Ag₅Al₇ [Pm] / DFT (r2SCAN) / absorption cross section per unit volume of a small sphere in water from 400 to 700 nm: 9.3 μm²/μm³ / absorption cross section per unit volume of a small sphere in water from 700 to 1350 nm: 2.0 μm²/μm³
Y₄RuAu₃ [P4/mmm] / DFT (r2SCAN) / absorption cross section per unit volume of a small sphere in water from 400 to 700 nm: 26 μm²/μm³ / absorption cross section per unit volume of a small sphere in water from 700 to 1350 nm: 7.6 μm²/μm³